DFT results

Zn4S3Se [P3m1] by WC => theoretical widest gap near the Fermi level 1.850 eV, theoretical gap between filled and empty levels 1.850 eV
hexagonal Zn<sub>3</sub>SSe<sub>2</sub> [P6<sub>3</sub>mc], neutral sulfur antisite on the selenium site (S<sub>Se</sub>) (site 1 of 2), 36-atom cell by HSE06@PBE => theoretical widest gap near the Fermi level 2.297 eV, theoretical gap between filled and empty levels 2.297 eV